Ni substituting for Ru in Mg3Ru2Ga3 [P-62m] (1 in 6) was studied in HISS, where its density of states within about 0.4 eV of the Fermi level equals 0.335 states/eV per atom.
A substitutional Zr impurity at the Nb site (site 1 of 2) in TaNb2N3 [No. 164] (1-in-16 replacement) was studied in GGA-PBEsol, where its density of states within about 0.4 eV of the Fermi level equals 0.222 states/eV per atom.
Within GGA-PBEsol, Mg8PdAu2 [No. 71] is found to have a density of states within about 0.4 eV of the Fermi level of 0.337 states/eV per atom.
A substitutional vanadium impurity at the Ru site in Ca6RuO8 [No. 225] (1-in-4 replacement) was studied in GGA-PBEsol, where its density of states within about 0.4 eV of the Fermi level equals 0.279 states/eV per atom, its spin polarisation near the Fermi level equals -80.82 %, its net spin moment of the cell equals 5 μB and its largest spin moment on one atom equals 1.103 μB.
Hf3Ge2 [No. 127] was studied in HISS, where its density of states within about 0.4 eV of the Fermi level equals 0.459 states/eV per atom.
A neutral Mo vacancy in Ti3MoC4 [No. 166] (32-atom supercell) was studied in r²SCAN, where its density of states within about 0.4 eV of the Fermi level equals 0.246 states/eV per atom.
H6Cu3NiO6Cl2 [R-3m] was studied in r²SCAN, where its density of states within about 0.4 eV of the Fermi level equals 0.021 states/eV per atom, its spin polarisation near the Fermi level equals -34.16 % and its largest spin moment on one atom equals 1.699 μB.
Within r²SCAN, a substitutional Al impurity at the Mg site in MgWRh6 [No. 123] (1-in-4 replacement) is found to have a density of states within about 0.4 eV of the Fermi level of 0.760 states/eV per atom.